Simulation summary

bare C54-TiSi2(001), surface Ti atom (bonded to H and 8 Si, and to Si of the adsorbate; 0.1 Å above the adsorbate-free surface's top heavy atom) beside intact adsorbed SiH3(NiPr2), coverage 0.64 per nm² by PBEsol ΔSCF on r2SCAN+rVV10 geometries (remark: its lab check passed, but had no case like this; the thin slab distorts; the surface is metastable, as it has a lower form; a bond of the surface opens) => Ti 2p3/2 BE shift from the substrate signal 0.44 eV
OH-terminated anatase TiO2(001) (4.7 terminal OH nm⁻²), surface Ti atom (bonded to 5 O, and to O of the adsorbate; 1.5 Å below the adsorbate-free surface's top heavy atom) beside the adsorbed product of the step O-Ti(OEt)3* + H2O → O-Ti(OH)(OEt)2* + EtOH (earlier: Ti(OEt)4 monomer binds at O-H and loses OEt as EtOH), coverage 0.78 per nm² by PBEsol ΔSCF on r2SCAN+rVV10 geometries (remark: its lab check passed, but had no case like this; the real surface's full reconstruction is left out; the product may have lower forms; less sure for a transition metal in a compound) => Ti 2p3/2 BE shift from the substrate signal -0.13 eV